Computed values

| formula | space group | case | theory | remark | result |
|---|---|---|---|---|---|
| NiAl | Pm-3m | Cu on Al's site, rich limits set by the pure elements or spontaneous vacancies, ignoring other compounds | PBEsol on r2SCAN geometries | not checked against measurements | heat of solution of bulk copper at the Ni-rich limit -0.19 eV; heat of solution of bulk copper at the Al-rich limit 0.93 eV |
| the gas-phase dissociative ionization e⁻ + GeMe2Br → GeMeBr⁺ + CH3 + 2 e⁻ | - | - | CCSD(T)//ωB97X-D3(BJ) | not checked against measurements | minimum energy thermochemically required for the reaction at 0 K 10.43 eV |
| tetragonal BaCu2Sb2 | #129 | r2SCAN structure | DFT (PBEsol) | - | ⟨vF⟩ 7.75 ×10⁵ m/s |
| interstitial O in amorphous In-Ga-Zn oxide (In:Ga:Zn = 10:1:1) | - | at a site where it rests at charge 0 as a peroxide ion, with O bonded to Zn at 2.10 Å, In at 2.28 Å, and O bonded to In at 2.18 Å, In at 2.19 Å, In at 2.37 Å, Fermi level at the conduction band minimum, against ½O2 | r2SCAN meta-GGA | a learned potential made the glass; not checked against measurements, and a related check on crystals missed; a single hole may be bound too weakly; one site in one model; includes a lasting rearrangement of the glass | E_form, charge state -1 0.80 eV |
| surface reaction MoO(NH2)Cl4(ads) → MoO(NH2)Cl3(ads) + Cl(ads) on the Mo/N-terminated (001) plane of β-Mo2N | - | - | r2SCAN+rVV10//rev-vdW-DF2 | this method puts whole depositions too far uphill; may include the slab's own magnetism | reaction energy relative to isolated adsorbed species, without coadsorbate interactions -2.40 eV |
| HfN | Fm-3m | F trapped at a vacancy of N, F next to 6 Hf, including the vacancy's formation, F taken from F2 gas, removed N referred to the pure element | r2SCAN+rVV10 on rescaled r2SCAN geometries | not checked against measurements | dissolution energy neglecting zero-point vibrations 1.35 eV; solution energy E_sol with r²SCAN ZPE 1.35 eV |
| α-cristobalite SiO2(101) with 4.9 single silanols per nm² | - | P atom (in a molecule with no bond to the surface; bonded to 3 O and C) of intact adsorbed BuPO3H2, coverage 0.61 per nm² | r2SCAN on r2SCAN+rVV10 geometries | - | ground-state QTAIM charge of P 3.48 e; atoms-in-molecules (AIM) charge on P with the core vacancy present and its charge counted 2.78 e; ΔN_Bader of the adsorbate (core-hole state minus ground state, overestimates charge transfer) 0.10 |
| pristine NiSi(010) in the Pnma setting with b as the smallest lattice parameter | - | O atom (bonded to H and C, and to Si of the surface; donating an H bond to O) of intact adsorbed hexafluoroacetylacetone (enol), coverage 0.89 per nm² | r2SCAN ΔSCF on r2SCAN+rVV10 geometries | its lab check passed, but had no case like this; the thin slab distorts; the surface is metastable, as it has a lower form | O 1s core-level binding energy relative to EF (calibrated against one experimental peak) 533.73 eV |
| sublimation of ZnCl2 | - | framework structure, space group Pna21, 4 formula units per primitive cell | rev-vdW-DF2 | this method missed its lab check on differences between like compounds; this functional's sublimation energies depend on the pseudopotentials | electronic sublimation energy (no vibrational corrections) 130.1 kJ/mol; sublimation enthalpy ΔH_sub at 298 K 126.7 kJ/mol |
| low-density non-crystalline InGaZnO4 (mass density 4.75 g/cm³) | - | Zn atom (bonded to 4 O; 3.94 Å from the defect) at interstitial H (charge -1; as a hydroxyl; nearest metals Ga at 2.4 Å, Zn at 2.6 Å, In at 2.6 Å, Ga at 3.0 Å and Ga at 3.1 Å) | LAK on r2SCAN geometries | such values missed their lab check; a learned potential made the glass; metals trap two of the electrons, and in HSE06 such forms are almost never as stable as charge +1; includes a lasting rearrangement of the glass | ⁶⁷Zn C_Q 23.5 MHz |
| electron-impact fragmentation of SnHF gas into the cation SnF⁺ and the atomic anion H⁻ | - | - | r2SCAN-D4//ωB97X-D3(BJ) | not checked against measurements | minimum energy thermochemically required for the reaction at 0 K 9.15 eV |
| gas-phase reaction Ge(hmds)2 → Ge(hmds) + hmds | - | hmds: bis(trimethylsilyl)amido | PBE0-D3(BJ) | not checked against measurements | bond dissociation enthalpy at 298 K 338.8 kJ/mol; ΔrS(298 K, 1 bar) 249 J/(mol K) |
| W2N | I41/amd | - | LAK | not checked against measurements; the lattice has imaginary phonons at 295 K in one or more functionals | (ρ₀λ)_a, constant mean free path 8.28 ×10⁻¹⁶ Ω m²; c-axis ρ₀λ figure of merit in the constant-mean-free-path approximation 10.7 ×10⁻¹⁶ Ω m²; direction-averaged ρ₀λ product (constant mean free path approximation) 8.94 ×10⁻¹⁶ Ω m² |
| GaAs (space group F-43m) doped with 6.9×10²⁰ cm⁻³ C occupying 3.12% of the Ga sublattice | - | periodic array of neutral dopants, at the undoped r2SCAN lattice, no spin-orbit coupling | r2SCAN meta-GGA | not checked against measurements; its carriers are neither clearly free nor bound; the conduction band edge is ill-defined | dopant-induced shift of the lowest CBM sublevel -0.715 eV; spectral weight of the lowest level formed by splitting of the conduction band edge Ec 37 %; ΔEC on doping, 2nd-lowest sublevel of the split edge 0.182 eV; unfolded spectral weight of the second-lowest component of the split conduction band minimum 55 % |
| CI + F⁺ + 2e⁻ channel in the electron ionization of gas-phase CFI | - | - | PBE0-D3(BJ)//ωB97X-D3(BJ) | - | minimum energy thermochemically required for the reaction at 0 K 22.33 eV |
| Si dangling bond (backed by two Si and one O) with P in place of the Si near the interface of HfO2 on Si(001) | - | 0.6 Å into the Si from interface 2, the lower (001) face of Si against HfO2 | HISS | one site in one model; shallow levels aren't counted | q for all EF within the Si band gap 0.00 e |
| saddle point for the gas-phase SiH2Cl2 + CH3CH(CH3)OH → SiHCl2OCH(CH3)2 + H2 protonolysis reaction | - | singlet path | ωB97X-D3(BJ) | - | H–H distance of the bond being formed 1.14 Å; MBO(H–H) for the bond being formed 0.35 |
| amorphous 1:1:2 indium-gallium-zinc oxide | - | In atom (bonded to 6 O; 2.82 Å from the defect) at interstitial H (charge +1; as a hydroxyl; nearest metals Zn at 2.5 Å, Zn at 2.6 Å, In at 2.7 Å, In at 2.8 Å and Ga at 2.9 Å) | LAK on r2SCAN geometries | such values missed their lab check, which had only other elements; a learned potential made the glass; includes a lasting rearrangement of the glass | ¹¹⁵In quadrupolar coupling constant C_Q 189 MHz |
| Cu + S dissociation channel of the isolated CuS molecule | - | - | ωB97M-V//ωB97X-D3(BJ) | not checked against measurements | bond strength (BDE, 0 K) 2.96 eV |
| H-covered Ge(111) | - | reaction SnH4(g) + H* → SnH3* + H2(g) (exchange with a surface group; the two bonds swap partners) at a surface Ge atom, 1.25 nm² cell | rev-vdW-DF2//r2SCAN+rVV10 | not checked against measurements | activation energy from the adsorbed state 1.37 eV; ΔE‡ measured from the infinitely separated reactants 1.22 eV; ΔE‡_overall, largest rise from any state to a subsequent one, desorption step included 1.37 eV |
| β-Si3N4(0001) with 6.0 F and 6.0 NH per nm² | - | ligand transfer F* + Al(CH3)3 → CH3* + AlF(CH3)2, which hands CH3 to a top Si atom (originally bonded to 3 N and 1 F), 1.50 nm² cell | transition-state theory on rev-vdW-DF2//r2SCAN+rVV10 | r2SCAN+rVV10 missed its lab check on barriers; a higher saddle may lie on the way | log10 of the rate in s⁻¹ at which a free site reacts over the barrier with the gas at 1 Torr, 150 °C -12.9; log10 of the rate in s⁻¹ at which a free site reacts over the barrier with the gas at 1 Torr, 250 °C -10.8; log10 of the rate in s⁻¹ at which a free site reacts over the barrier with the gas at 1 Torr, 350 °C -9.3; log10 of the rate constant (s⁻¹) from the adsorbed state at 150 °C -6.3; log10 of the rate constant (s⁻¹) from the adsorbed state at 250 °C -3.0; log10 of the rate constant (s⁻¹) from the adsorbed state at 350 °C -0.7 |
| cubic cerium(IV) oxide | #225 | fluorite-type structure, in shear on (001) along [110], other stresses relaxed | r2SCAN meta-GGA | - | τ_true at shear strain γ = 21% 9.50 GPa |
| complex of MoOF3 with SiCl3F produced in the gas-phase abstraction reaction between MoOF4 and SiCl3 | - | doublet | PBE0-D3(BJ)//ωB97X-D3(BJ) | not checked against measurements | H_rel (298 K, separated reactants as zero) -234.2 kJ/mol |
| bond-breaking step HCOOH* → HCOO* + hydrogen adatom on rhodium (111) with a preadsorbed CO density of 9.9 nm⁻² | - | 1.01 nm² cell | RPBE//rev-vdW-DF2 | the barrier may be too high, as the path starts above the reactants' lowest state | Ea,rev (from separately adsorbed products) 0.54 eV |